hydroxylated m-HfO$_{2}$(-111) surface with terminal OH, bridging OH and H$_{2}$O coverages of 2.3, 2.3 and 2.3 nm⁻², surface O atom (bonded to 3 Hf, and to Ti of the adsorbate; 1.5 Å below the adsorbate-free surface's top heavy atom) beside the adsorbed product of the step O-H* + Ti(OiPr)4 → O-Ti(OiPr)3* + iPrOH, surface concentration Γ = 0.76 nm⁻² | r2SCAN+rVV10 (remark: the product may have lower forms) | shortest O–Hf bond 2.19 Å | O-Hf bond length (max) 2.33 Å | O(surface)-Ti(adsorbate) bond distance 2.09 Å